According to r2SCAN, a (10-17)-oriented surface of strontium promethium sulfide (SrPm4S5) (space group R-3m) has a work function of 2.6 eV.